Computed values

DFT (r2SCAN) gives BaBSe3 [P1] a calculated band gap of 1.73 eV.

HISS gives GdVO4 [P4/nbm] (-3% uniaxial strain along [110], other dimensions held) a calculated band gap of 4.51 eV.

hybrid DFT (HSE06) predicts that ordered Ga0.5In0.5Se [R3m] has a calculated band gap of 0.28 eV.

rVV10 gives InGa5P3As3 [P3m1] (remark: doubtful: the gap is so narrow that the bands may be crossed or inverted) a calculated band gap of 0.12 eV.

hybrid DFT (HSE06) gives NaH2N [P2_1/m] a calculated band gap of 3.46 eV.

MGGAC predicts that Cu2AlBS4 [I-4] has a calculated band gap of 2.33 eV.

HISS predicts that La2AuGe [Amm2] has a calculated band gap of 0.00 eV.

HSE12s predicts that ScAg2Ga2 [I4/mmm] has a calculated band gap of 0.00 eV.

When unstrained CaO (Fm-3m) is measured, the band gap is 7.0 eV. MS0 predicts that lime (CaO) (under biaxial strain of -2% in the (111) plane) has a calculated band gap of 4.32 eV.

HSE06@PBE gives InBN2 [P-4m2] (3 GPa) a calculated band gap of 2.01 eV.

HSE06+D3(BJ) gives BiRhI6 [C2] (uniaxial strain ∥ [100]: -2.25%, transverse dimensions constant) (remark: doubtful: the k-points may have missed a band edge, or a crossing of bands) a calculated band gap of 1.70 eV.

DD-r2SCANH+SOC predicts that Ba2ZrPtO6 [Fm-3m] has a calculated band gap of 3.58 eV.